Within GGA-PBEsol, a single Si adatom on bare Si(100), with buckled dimers (p(2×2)) (remark: not checked against measurements) is found to have an adsorption energy relative to the free atom (negative = bound) of -4.339 eV.

a single Mo adatom on the Cu(111) surface alloy with 25 at.% Ni in the outermost layer was studied in RPBE (remark: the same calculation in r2SCAN+rVV10 missed its lab check on metal adatoms; the added element's arrangement is assumed), where its adsorption energy relative to the free atom (negative = bound) equals -2.404 eV.